In$_{6}$Ga$_{2}$PNAs$_{6}$ (P1) by DFT (PBEsol) => In$_{3}$GaNAs$_{3}$–In$_{3}$GaPAs$_{3}$ mixing energy (Cm endmembers as reference) 6.354 meV per atom